Task: estimate the HSE06 on r²SCAN geometries result for an O atom (bonded to 4 Zn at 1.94 to 2.11 Å) in amorphous InGaZnO4 (defect-free, quenched sample 2) (remark: such values missed their lab check; a learned potential made the glass).
Answer: oxygen-17 quadrupolar coupling C_Q 1.71 MHz